r2SCAN gives Ba2AgAuO4 (barium silver gold oxide) (No. 12) (using the Sr2AgAuO4 cell parameters) a softest optical mode frequency at q = 0 (negative if unstable) of 23.86 1/cm, a one-third of the trace of the high-frequency dielectric tensor of 5.564 and a long-wavelength refractive index n_∞ averaged over polarisation directions of 2.359.